Computed values

| crystal | space group | case | theory | cleaving energy [J m⁻²] |
|---|---|---|---|---|
| NpO2F2 | R-3m | sheet, 3 layers | rVV10 | 0.3 |
| Sn2HfS3Se3 | R3 | two-dimensional (2D) nanosheet, 3 layers thick | r2SCAN+D3(BJ) | 0.3 |
| VMg2Br6 | C2/m | two-dimensional (2D) nanosheet, number of layers: 1 | r2SCAN+D3(BJ) | 0.2 |
| PtSnHfSe6 | Cm | two-dimensional (2D) nanosheet, 2 layers thick | r2SCAN+D3(BJ)-ATM | 0.3 |
| PbAt2 | R-3m | two-dimensional (2D) nanosheet, 3 layers thick | r2SCAN+rVV10 | 0.2 |
| molybdenum nitride trichloride | P-1 | two-dimensional (2D) nanosheet, number of layers: 1 | rVV10 | 0.2 |
| Ga6Te5Se | Cm | sheet, 2 layers | MACE-MPA-0+D3(BJ) (machine-learned potential) | 0.4 |
| PtZrSe4 | C2/m | two-dimensional (2D) nanosheet, 2 layers thick | HSE06+D3 | 0.3 |
| lutetium oxybromide | R-3m | two-dimensional (2D) nanosheet, number of layers: 1 | HSE06+D3 | 0.2 |
| ZrTeS4 | P2/m | two-dimensional (2D) nanosheet, 2 layers thick | MACE-MPA-0+D3(BJ) (machine-learned potential) | 0.3 |
| BiSrSe2F | P4/nmm | two-dimensional (2D) nanosheet, number of layers: 1 | PET-MAD-S 1.6+D3(BJ) (machine-learned potential) | 0.6 |
| NiO2 | P63mc | sheet, 4 layers | PET-MAD-S 1.6+D3(BJ) (machine-learned potential) | 0.3 |
| bismuth diselenide | C2/m | two-dimensional (2D) nanosheet, 3 layers thick | HSE06+D3 | 0.4 |
| H3CdSI3 | P1 | sheet, 2 layers | r2SCAN+D3(BJ) | 0.2 |
| ordered SnSe1.5Te0.5 | Pmn21 | two-dimensional (2D) nanosheet, number of layers: 1 | BEEF-vdW | 0.2 |
| nickel diselenide | P-3m1 | two-dimensional (2D) nanosheet, 5 layers thick | r2SCAN+D3(BJ) | 0.6 |